Calculated properties

| Crystal | Symmetry | System | Method | Result |
|---|---|---|---|---|
| NiPt | P-6m2, #187 | (11-20)-oriented surface, thickness t = 8.2 Å | vdW-DF-cx | density of states within about 0.2 eV of the Fermi level 1.696 states/eV per atom; spin polarisation near the Fermi level -61.15 %; largest spin moment on one atom 0.874 μB |
| alpha-Ti | P63/mmc | (0001) surface, 6.9 Å film | DFT-LDA | density of states within about 0.2 eV of the Fermi level 1.969 states/eV per atom |
| PtCuSn2 | P-3m1 | - | GGA-PBE | density of states within about 0.2 eV of the Fermi level 0.349 states/eV per atom; mean Fermi velocity 9.758 10⁵ m/s |
| Co4SiGe3 | Cm, #8 | - | GGA-PBEsol | density of states within about 0.2 eV of the Fermi level 0.520 states/eV per atom; shear modulus (Hill average) 97.79 GPa; Young's modulus (Hill average) 248.2 GPa |
| AuIn2Sn2 | C2/m, #12 | (001)-oriented surface, thickness t = 19.1 Å | GGA-PBEsol | density of states within about 0.2 eV of the Fermi level 0.497 states/eV per atom |
| ZrTi4N5 | I4/m | - | GGA-PBE | density of states within about 0.2 eV of the Fermi level 0.434 states/eV per atom |
| Ni2Si | Fm-3m, #225 | (110)-oriented surface, thickness t = 13.2 Å | r²SCAN | density of states within about 0.2 eV of the Fermi level 0.531 states/eV per atom |
| silver subfluoride (Ag2F) | P-3m1, #164 | (11-20)-oriented surface, thickness t = 6.1 Å | r2SCAN+SOC | density of states within about 0.2 eV of the Fermi level 0.121 states/eV per atom |
| 1H-CaAlSi | - | (11-20)-oriented surface, thickness t = 6.3 Å | GGA-PBE | density of states within about 0.2 eV of the Fermi level 0.528 states/eV per atom |
| IrCu | P-6m2, #187 | (11-20)-oriented surface, thickness t = 6.6 Å | GGA-PBE | density of states within about 0.2 eV of the Fermi level 1.236 states/eV per atom |
| B20 MnSi | - | (001)-oriented surface, thickness t = 8.9 Å | WC | density of states within about 0.2 eV of the Fermi level 0.561 states/eV per atom; spin polarisation near the Fermi level -38.42 %; largest spin moment on one atom 2.635 μB |
| β-FeB | Pnma | (001) surface, 5.9 Å film | GGA-PBEsol | density of states within about 0.2 eV of the Fermi level 0.608 states/eV per atom; spin polarisation near the Fermi level -50.22 %; largest spin moment on one atom 1.936 μB |